* aqueous [Y(C3H2O4)(OH)(H2O)4], pentagonal bipyramidal, singlet, ligand bound by 2 carboxyl O; ligand, in any protonation state: malonate: ωB97M-V/SMD//B3LYP-D4 with no outer waters WBI of the Y–O bond to the ligand's carboxyl group 0.41, Wiberg bond index (WBI) between Y and the hydroxo ligand 0.83, minimum Y–water Wiberg bond order 0.27, highest Wiberg bond index (WBI) between Y and a coordinated water molecule 0.29